| formula | symmetry | measured | theory | remark | result |
|---|---|---|---|---|---|
| CsAuBiAs | C2221 | - | hybrid DFT (HSE06) | - | calculated bandgap energy 0.51 eV |
| CaThOs4P4 | P4/mmm | - | DFT (r2SCAN) | - | volume 16.6 Å³ per atom |
| YPtSn | P-62m | - | DFT (r2SCAN) | - | E_f -1.18 eV per atom |
| boron oxide | Cmcm | B2O3 (hexagonal, P3121): formation enthalpy -1272.8 kJ/mol (298 K) | r2SCAN+rVV10 | - | E_f -2.54 eV per atom |
| TiNa2TeO6 | R3 | - | r2SCANh | - | E_f -2.13 eV per atom |
| Pd6In2B | Fm-3m | - | DFT (r2SCAN) | - | density ρ 10.71 g/cc; energy above the convex hull of competing phases -60 meV atom⁻¹; crystal binding energy relative to isolated atoms 4.48 eV per atom; DOS(E_F) 0.38 per eV per atom |
| Co4YAs3 | P4/mmm | - | DFT-PBE | - | calculated bandgap energy 0.00 eV |
| ScTl2LiCl6 | Fm-3m | - | DD-r2SCANH with spin-orbit coupling | - | calculated bandgap energy 6.07 eV |
| Ni2NaO4 | Imma | - | r2SCAN+U | - | total magnetic moment per atom 0.14 μB per atom |
| Li2TeI4 | Cmcm | - | r2SCAN+D4 | - | calculated bandgap energy 1.02 eV |
| Cu6Na4O5 | P-62c | - | DFT (r2SCAN) | - | density ρ 4.49 g/cc; energy above the convex hull of competing phases 62 meV atom⁻¹; crystal binding energy relative to isolated atoms 3.72 eV per atom |
| VScSi | P4/nmm | - | DFT-PBE | - | maximum magnetic moment on an individual atom 0.16 μB; magnetization 0.10 T; absolute spin polarisation at the Fermi level 8 %; FM stabilisation energy against the most favourable competing order 11.6 meV per magnetic atom |
| CoVAs | Pnma | - | DFT (r2SCAN) | - | density ρ 7.95 g/cc; energy above the convex hull of competing phases -2 meV atom⁻¹; crystal binding energy relative to isolated atoms 4.53 eV per atom |
| layered LiRhO2 | R-3m | - | r2SCAN+rVV10 | - | E_f -1.46 eV per atom |
| Zr2Ir5AlB2 | P4/mbm | - | DFT (r2SCAN) | - | volume 13.7 Å³ per atom |
| InNiCl3 | Pm-3m | - | r2SCAN+U+rVV10 fit to orders, mean field | - | mean-field Néel temperature T_N from energy mapping 530 K |
| NiCuNa2O4 | P2/m | - | r2SCAN+U | the magnetic order is undecided | total magnetic moment per atom 0.12 μB per atom |
| Os2AgNaO6 | P2/c | - | DFT (r2SCAN) | - | E_f -1.09 eV per atom |
| yttrium monobromide | C2/m | - | r2SCAN+D4 | - | density ρ 4.84 g/cc; energy above the convex hull of competing phases 63 meV atom⁻¹; DOS(E_F) 0.38 per eV per atom |
| EuB2O3F2 | P321 | - | r2SCAN+U, with Eu²⁺ and U = 5 eV | - | band gap calculated using r²SCAN+U with explicit 4f electrons 5.30 eV |
| Sr2MgB2O6 | C2/m | - | r2SCAN+rVV10 | - | E_f -3.11 eV per atom |
| KHgP | P-6m2 | - | hybrid DFT (HSE06) | - | calculated bandgap energy 0.00 eV |
| RuPtF6 | R-3 | - | r2SCAN linear response, mean field | - | molecular-field Néel point from a linear-response calculation 365 K |
| ZrAl3-type Pd3Mn | - | - | DFT-PBE | - | E_f -0.22 eV per atom |